When AlAgNiTi3 (I4/mmm) is calculated with DFT (r2SCAN) (remark: doubtful: the cells may be in different spin or electronic states, so their differences needn't come from the stated change), the energy of mixing from Ti3Ni2Al and Ti3Ag2Al in the P4/mmm structure is 74.59 meV/atom.
When IrRuMo4W2 (Pmmm) is calculated with hybrid DFT (HSE06), the elastic Debye temperature is 406.3 K.
We ran SevenNet-0 (machine-learned potential) on Zn2La2AsSbO2 (P4mm) and found that its bulk modulus is 59 GPa.
When Mn2V3O8 (C2/m) is calculated with DFT (r2SCAN) (remark: doubtful: the average over energy may be far from the value at the Fermi level itself, and can even change the other way), the density of states within about 0.4 eV of the Fermi level is 0.295 states/eV per atom.
When a CrV4Ti(010) slab (C2/m) (8.3 Å slab) is calculated with hybrid DFT (HSE06) (remark: doubtful: it includes the strain energy of another functional's geometry), the surface energy is 2.39 J/m².
We ran DFT (r2SCAN) on Li substituting for Zn in SrAu3Zn2 (P6/mmm) (25% Li) and found that its lattice constant a is 5.787 Å, its lattice constant c is 4.124 Å, its mean distance from the doped site to its 6 nearest neighbours is 2.651 Å and its change in volume per atom is -0.802 %.
When Ni4La2GeSi3 (P-4m2) is calculated with hybrid DFT (HSE06), the density of states within about 0.4 eV of the Fermi level is 0.458 states/eV per atom.
We ran PET-MAD-S 1.6 (machine-learned potential) on the (110) surface of NbReS2Te2 (Imm2) (5.1 Å film) and found that its surface energy is 0.52 J/m².